| formula | space group | case | method | average outward displacement of the defect's nearest neighbors [angstrom] | maximum change in position of a host atom [angstrom] |
|---|---|---|---|---|---|
| ordered IrPt3Ge0.5Si3.5 | Pm, monoclinic | point defect v_Si^0 (site 2 of 7), periodic cell with 32 atoms | r2SCAN | 0.001 | 0.119 |
| ordered W0.75Mo0.25S0.5Te1.5 | Pmm2, orthorhombic | point defect v_W^0 (site 3 of 3), periodic cell with 24 atoms | r2SCAN+rVV10 | -0.074 | 0.437 |
| palladium telluride Pd3Te2 | R32, rhombohedral | point defect Pd_Te^0, periodic cell with 35 atoms | r2SCAN | -0.018 | 0.100 |
| PdAu12Ag3 intermetallic | P4/mmm, tetragonal | point defect Ag_Au^0 (site 4 of 5), periodic cell with 32 atoms | r2SCAN | -0.001 | 0.016 |
| In5Al2As4Sb3 | Cm | neutral Sb vacancy (next to 1 Al and 3 In), 28-atom cell | r2SCAN | -0.270 | 0.583 |
| TiAu4Zn3 | P4/mmm | neutral Au-on-Ti antisite, 32-atom cell | r2SCAN | 0.089 | 0.092 |
| ordered GaTe0.25Se0.75 | Pmn2_1, orthorhombic | point defect v_Te^0, periodic cell with 32 atoms | rVV10 | -0.183 | 0.503 |
| Pt3Cu2Al3 | P4mm | neutral Cu-on-Al antisite (next to 6 Al, 4 Cu and 2 Pt), 32-atom cell | r2SCAN | -0.021 | 0.114 |
| beryllium cadmium mercury telluride BeCd2HgTe4 | Pmm2, orthorhombic | point defect Hg_Te^0 (next to 2 Cd and 2 Hg), periodic cell with 32 atoms | r2SCAN | -0.053 | 0.850 |
| TiRhAs | P31m | neutral Rh vacancy, 27-atom cell | r2SCAN | -0.232 | 0.635 |
| Ca2MgAg3Al4 intermetallic | P-4m2, tetragonal | point defect v_Ag^0 (5-fold site), periodic cell with 30 atoms | PBEsol | -0.107 | 0.115 |
| N2H3I3 | P2_1/m, monoclinic | point defect v_I^0 (site 2 of 3), periodic cell with 32 atoms | HSE06+D3 | 0.365 | 0.403 |
| Ti3CuAl2 intermetallic | P2/m, monoclinic | point defect v_Al^0 (site 1 of 3), periodic cell with 24 atoms | r2SCAN | -0.004 | 0.056 |
| MgPb3Sn2Te6 | P-1 | neutral Sn-on-Te antisite (next to 2 Mg, 3 Pb and 1 Sn), 36-atom cell | r2SCAN | -0.087 | 0.400 |
| Cs2TeI4 | I4/mmm, tetragonal | point defect v_Cs^0, periodic cell with 28 atoms | r2SCAN | 0.019 | 0.066 |
| ordered InP0.75As0.25 | Pmm2, orthorhombic | point defect v_In^0 (next to 4 P), periodic cell with 32 atoms | r2SCAN | -0.068 | 0.213 |
| Co3Ag2Cu3 intermetallic | Cm, monoclinic | point defect v_Co^0 (next to 2 Ag, 4 Co and 6 Cu), periodic cell with 24 atoms | PBEsol | -0.035 | 0.113 |
| francium palladium bromide Fr2PdBr6 | Fm-3m, cubic | point defect v_Fr^0, periodic cell with 36 atoms | r2SCAN | 0.007 | 0.025 |
| K2MgC2O6 | R-3m, rhombohedral | point defect v_O^0, periodic cell with 44 atoms | r2SCAN | -0.132 | 0.134 |
| titanium nickel arsenide TiNi5As | P4/mmm, tetragonal | point defect As_Ni^0 (10-fold site), periodic cell with 28 atoms | r2SCAN | 0.047 | 0.159 |
| Pt3In8Ga intermetallic | Pm-3m, cubic | point defect In_Pt^0, periodic cell with 24 atoms | r2SCAN | 0.152 | 0.152 |
| Sc12FeAl3 intermetallic | P4/mmm, tetragonal | point defect Fe_Sc^0 (site 2 of 5), periodic cell with 32 atoms | r2SCAN | -0.101 | 0.162 |
| copper cobalt chromium sulfide CuCoCr4S8 | F-43m, cubic | point defect v_S^0 (next to 1 Co and 3 Cr), periodic cell with 28 atoms | r2SCAN | 0.280 | 0.645 |
| Ca8As5S | I-4 | neutral As vacancy (site 2 of 2), 28-atom cell | r2SCAN | 0.121 | 0.209 |